Simulation summary

PBEsol gives FeCo3B4 (iron cobalt boride) [Pmm2, no. 25] a formation energy from the elements of -0.5 eV atom⁻¹. r²SCAN+rVV10 predicts that ZrPtS3Se [Pm] has a formation energy from the elements of -1.1 eV atom⁻¹. SevenNet-0 (machine-learned potential) gives N1 O2 Y1 Zr1 [I212121, no. 24] a formation energy from the elements of -2.7 eV atom⁻¹. r²SCAN+D3(BJ) gives C3H6S [P21/c] a formation energy from the elements of -0.1 eV atom⁻¹. PET-OMat-S (machine-learned potential) gives Pt5AgSi (platinum silver silicide) [P4/mmm, no. 123] a formation energy from the elements of -0.3 eV atom⁻¹. PBEsol gives Ge1 Hf1 Mg2 O6 [R3, no. 146] (R3 ordering, 23% unlike pairs) a formation energy from the elements of -2.7 eV atom⁻¹. HSE06 gives KUCuSe3 [Cmcm] (remark: doubtful: it includes the strain energy of another functional's geometry) a formation energy from the elements of -1.4 eV atom⁻¹. PBEsol predicts that ordered Mg0.25Zn0.75Po [P-43m, no. 215] has a formation energy from the elements of -0.2 eV atom⁻¹. r2SCAN predicts that Se1 Te1 [P63/mmc, no. 194] has a formation energy from the elements of 0.3 eV atom⁻¹. vdW-DF predicts that La2V2Si3 [C2/m] (remark: doubtful: it includes the strain energy of another functional's geometry) has a formation energy from the elements of -0.3 eV atom⁻¹. HSE06 gives Pd5In intermetallic [C2/m, no. 12] a formation energy from the elements of -0.5 eV atom⁻¹. SevenNet-l3i5 (machine-learned potential) gives BaY2Hg4 intermetallic [Immm, no. 71] a formation energy from the elements of -0.5 eV atom⁻¹. PBEsol predicts that Au2ZnGa3 [Pn-3m] has a formation energy from the elements of -0.2 eV atom⁻¹. rVV10 gives C10H10Cl2CdN6O2 [P-1, no. 2] a formation energy from the elements of -0.3 eV atom⁻¹. PET-OMat-S (machine-learned potential) gives MoCoGaC [P-6m2] a formation energy from the elements of -0.1 eV atom⁻¹. LDA predicts that HfInTe2 (hafnium indium telluride) [R-3m, no. 166] (remark: doubtful: it includes the strain energy of another functional's geometry) has a formation energy from the elements of -0.4 eV atom⁻¹.